Pb6Tl6CdK6 (R-3), temperature: 300 | Boltzmann equation in the hybrid HSE06 | average phonon linewidth-to-frequency ratio at 300 K from the Boltzmann transport equation with HSE06: 16.16 %